Simulation summary

According to rev-vdW-DF2, the reaction CHCHCHCCH* → CHCHCCH* + CH* on Si-terminated IrSi(011) (axes b < a < c) (remark: not checked against measurements) has a reaction energy (each species adsorbed separately) of 0.68 eV. According to LAK + Landauer transport, interstitial C at the Σ3 (112)[1-10] symmetric tilt grain boundary in CsCl-type RuAl (1.15 solute atoms per nm²) (remark: the same calculation in r2SCAN missed its lab check on pure metals' clean boundaries) has a specific resistance added to the clean boundary's of 0.061 fΩ m², a specific resistance of 0.759 fΩ m², a mean electron reflection probability of 50.8 % and a Landauer conductance per area of 0.6699 ×10¹⁵ S/m². At the CCSD(T)//ωB97X-D3(BJ) level, the gas-phase dissociation MoO2HCl → MoO2Cl + H (remark: not checked against measurements; some of this molecule's thresholds have a large triples correction) shows a bond dissociation energy at 0 K of 2.98 eV. At the LDA level, orthorhombic Pca2_1 Hf0.5Zr0.5O2 doped with Ge on 6.25% of the cation sites, with uncompensated vacancies on 3.12% of the O sites (stress-free, one quasi-random Hf15Zr15Ge2O62 cell, uniform polarization reversal with oxygen crossing the cation planes, through Pbcm) (remark: the same calculation in r2SCAN+rVV10 missed its lab check; real films switch at far lower fields) shows an intrinsic coercive field from the path's steepest slope (forward) of 15.9 MV/cm and an intrinsic coercive field from the path's steepest slope (backward) of 16.1 MV/cm.